Calculated properties

According to r2SCAN+U, Bi1 O6 Pu1 Rb2 (Fm$\bar{3}$m) has a Pu 6d orbital occupancy per atom of 1.7, a plutonium 6d band centre (filled states only, valence band top at zero) of -3.45 eV, a Pu 5f orbital occupancy per atom of 4.7, a plutonium 5f band centre (filled states only, valence band top at zero) of -2.35 eV, an O 2p orbital occupancy per atom of 4.7 and an oxygen 2p band centre (filled states only, valence band top at zero) of -2.36 eV.

At the r²SCAN level, ordered Zr$_2$Ga$_{2.5}$Al$_{0.5}$ (P4/m) shows a Zr 4d orbital occupancy per atom of 3.2, a centroid of the occupied Zr 4d PDOS (E$_F$ = 0) of -1.90 eV, a Ga 4s orbital occupancy per atom of 1.1, a centroid of the occupied Ga 4s PDOS (E$_F$ = 0) of -6.37 eV, a Ga 4p orbital occupancy per atom of 2.1 and a centroid of the occupied Ga 4p PDOS (E$_F$ = 0) of -2.87 eV.

According to r2SCAN+rVV10, C$_{20}$H$_{11}$F$_2$NO$_2$ (P$\bar{1}$) has a C 2p orbital occupancy per atom of 2.7, a carbon 2p band centre (filled states only, valence band top at zero) of -5.12 eV, a H 1s orbital occupancy per atom of 0.7, a hydrogen 1s band centre (filled states only, valence band top at zero) of -5.91 eV, an O 2p orbital occupancy per atom of 4.3 and an oxygen 2p band centre (filled states only, valence band top at zero) of -4.91 eV.

According to r²SCAN, ordered Ba$_{0.5}$Sr$_{0.5}$PtGa$_2$ (Amm2) has a Ga 4p orbital occupancy per atom of 2.4 and a centroid of the occupied Ga 4p PDOS (E$_F$ = 0) of -2.98 eV.

According to r2SCAN+rVV10, C$_4$H$_2$CdN$_2$O$_2$ (C2/c) has a Cd 4d orbital occupancy per atom of 10, a cadmium 4d band centre (filled states only, valence band top at zero) of -7.31 eV, a C 2p orbital occupancy per atom of 2.3, a carbon 2p band centre (filled states only, valence band top at zero) of -5.68 eV, an O 2p orbital occupancy per atom of 4.8 and an oxygen 2p band centre (filled states only, valence band top at zero) of -3.81 eV.

According to r2SCAN+rVV10, Au1 Ba2 Cu1 N1 (P4/mmm) has a Ba 5p orbital occupancy per atom of 6.0, a centroid of the occupied Ba 5p PDOS (E$_F$ = 0) of -13.86 eV, a Cu 3d orbital occupancy per atom of 9.5, a centroid of the occupied Cu 3d PDOS (E$_F$ = 0) of -3.45 eV, an Au 5d orbital occupancy per atom of 9.8 and a centroid of the occupied Au 5d PDOS (E$_F$ = 0) of -4.83 eV.

At the r²SCAN level, magnesium molybdate (MgMoO$_4$) (P2/c) shows a Mo 4d orbital occupancy per atom of 3.3, a molybdenum 4d band centre (filled states only, valence band top at zero) of -4.09 eV, an O 2p orbital occupancy per atom of 4.9 and an oxygen 2p band centre (filled states only, valence band top at zero) of -2.23 eV.

According to r2SCAN+U, As1 Ca1 Ni1 O5 (P2$_1$2$_1$2$_1$) has an O 2p orbital occupancy per atom of 5.0 and an oxygen 2p band centre (filled states only, valence band top at zero) of -3.32 eV.

At the r²SCAN level, Sc6CuC4 (Cmcm) shows a Sc 3d orbital occupancy per atom of 1.7, a Cu 3d orbital occupancy per atom of 9.7, a centroid of the occupied Cu 3d PDOS (E$_F$ = 0) of -3.56 eV, a C 2p orbital occupancy per atom of 3.5 and a centroid of the occupied C 2p PDOS (E$_F$ = 0) of -1.80 eV.

According to r2SCAN+rVV10, Ni1 Se7 Ta2 (C2/m) has a Ni 3d orbital occupancy per atom of 8.7, a centroid of the occupied Ni 3d PDOS (E$_F$ = 0) of -2.51 eV, a Ta 5d orbital occupancy per atom of 3.8, a Se 4p orbital occupancy per atom of 4.3 and a centroid of the occupied Se 4p PDOS (E$_F$ = 0) of -3.47 eV.

At the r²SCAN level, Gd1 H1 S2 (P2$_1$/m) shows a Gd 5d orbital occupancy per atom of 1.7, a Gd 4f orbital occupancy per atom of 7.1, a gadolinium 4f band centre (filled states only, valence band top at zero) of -4.10 eV, a H 1s orbital occupancy per atom of 0.5, a hydrogen 1s band centre (filled states only, valence band top at zero) of -4.99 eV and a S 3p orbital occupancy per atom of 4.7.

At the r²SCAN level, Ag2 Ge3 Li3 (Pn$\bar{3}$m) shows an Ag 4d orbital occupancy per atom of 9.7, a centroid of the occupied Ag 4d PDOS (E$_F$ = 0) of -5.66 eV, a Ge 4s orbital occupancy per atom of 1.7, a centroid of the occupied Ge 4s PDOS (E$_F$ = 0) of -8.42 eV, a Ge 4p orbital occupancy per atom of 3.2 and a centroid of the occupied Ge 4p PDOS (E$_F$ = 0) of -3.20 eV.

According to r²SCAN, Mg1 Sc1 Se2 (P$\bar{3}$m1) has a Sc 3d orbital occupancy per atom of 2.0, a centroid of the occupied Sc 3d PDOS (E$_F$ = 0) of -3.23 eV, a Se 4p orbital occupancy per atom of 5.1 and a centroid of the occupied Se 4p PDOS (E$_F$ = 0) of -5.07 eV.

At the r²SCAN level, TiV3Zn2C2 (P3m1) shows a Ti 3d orbital occupancy per atom of 2.9, a centroid of the occupied Ti 3d PDOS (E$_F$ = 0) of -2.28 eV, a V 3d orbital occupancy per atom of 3.9, a centroid of the occupied V 3d PDOS (E$_F$ = 0) of -2.30 eV, a Zn 3d orbital occupancy per atom of 9.9 and a centroid of the occupied Zn 3d PDOS (E$_F$ = 0) of -6.89 eV.

According to r2SCAN+U, Cs1 Np1 O8 P2 (P$\bar{3}$) has a Cs 5p orbital occupancy per atom of 6.0, a cesium 5p band centre (filled states only, valence band top at zero) of -5.45 eV, a Np 6d orbital occupancy per atom of 1.5, a neptunium 6d band centre (filled states only, valence band top at zero) of -4.40 eV, a Np 5f orbital occupancy per atom of 3.5 and a neptunium 5f band centre (filled states only, valence band top at zero) of -1.42 eV.

According to r2SCAN+rVV10, Ce1 Rb1 Se4 (P4/nbm) has a Rb 4p orbital occupancy per atom of 6.0, a rubidium 4p band centre (filled states only, valence band top at zero) of -11.56 eV, a Ce 5d orbital occupancy per atom of 1.9, a Ce 4f orbital occupancy per atom of 1.2, a cerium 4f band centre (filled states only, valence band top at zero) of -0.34 eV and a Se 4p orbital occupancy per atom of 4.4.

At the r²SCAN level, La2 Ni3 Si6 (Cmmm) shows a Si 3p orbital occupancy per atom of 2.8 and a centroid of the occupied Si 3p PDOS (E$_F$ = 0) of -3.77 eV.

At the r²SCAN level, La2 Mn1 S5 Sc1 (Cmc2$_1$) shows a La 5d orbital occupancy per atom of 1.8, a La 4f orbital occupancy per atom of 0.2, a centroid of the occupied La 4f PDOS (E$_F$ = 0) of -3.32 eV, a Mn 3d orbital occupancy per atom of 5.4, a centroid of the occupied Mn 3d PDOS (E$_F$ = 0) of -4.11 eV and a Sc 3d orbital occupancy per atom of 1.7.

At the r2SCAN+U level, Ba1 Cr1 O8 P2 (P$\bar{3}$) shows a Ba 5p orbital occupancy per atom of 6.0, a barium 5p band centre (filled states only, valence band top at zero) of -10.46 eV, a Cr 3d orbital occupancy per atom of 3.9, a chromium 3d band centre (filled states only, valence band top at zero) of -3.25 eV, a P 3p orbital occupancy per atom of 1.0 and a phosphorus 3p band centre (filled states only, valence band top at zero) of -5.25 eV.

According to r2SCAN+rVV10, C$_9$H$_6$O$_2$ (P$\bar{1}$) has a C 2p orbital occupancy per atom of 2.7, a carbon 2p band centre (filled states only, valence band top at zero) of -4.61 eV, a H 1s orbital occupancy per atom of 0.6, a hydrogen 1s band centre (filled states only, valence band top at zero) of -6.40 eV, an O 2p orbital occupancy per atom of 4.6 and an oxygen 2p band centre (filled states only, valence band top at zero) of -4.60 eV.

According to r²SCAN, rubidium uranyl trinitrate (RbUO$_2$(NO$_3$)$_3$) (R$\bar{3}$c) has a Rb 4p orbital occupancy per atom of 6.0, a rubidium 4p band centre (filled states only, valence band top at zero) of -7.48 eV, a U 6d orbital occupancy per atom of 1.7, a uranium 6d band centre (filled states only, valence band top at zero) of -3.12 eV, a U 5f orbital occupancy per atom of 2.6 and a uranium 5f band centre (filled states only, valence band top at zero) of -1.18 eV.

According to r²SCAN, La5 Ru1 Zn2 (Pbam) has a Zn 3d orbital occupancy per atom of 9.9 and a centroid of the occupied Zn 3d PDOS (E$_F$ = 0) of -7.08 eV.

At the r2SCAN+U level, dicopper chloride trihydroxide (Cu$_2$(OH)$_3$Cl) (C2/m) shows a Cu 3d orbital occupancy per atom of 9.2, a copper 3d band centre (filled states only, valence band top at zero) of -3.66 eV, an O 2p orbital occupancy per atom of 5.1, an oxygen 2p band centre (filled states only, valence band top at zero) of -4.14 eV, a H 1s orbital occupancy per atom of 0.3 and a hydrogen 1s band centre (filled states only, valence band top at zero) of -6.52 eV.

At the r2SCAN+rVV10 level, C$_4$H$_6$MnN$_6$O$_3$ (P2$_1$/c) shows a Mn 3d orbital occupancy per atom of 5.2, a manganese 3d band centre (filled states only, valence band top at zero) of -1.71 eV, a C 2p orbital occupancy per atom of 1.8, a carbon 2p band centre (filled states only, valence band top at zero) of -5.44 eV, an O 2p orbital occupancy per atom of 5.0 and an oxygen 2p band centre (filled states only, valence band top at zero) of -5.68 eV.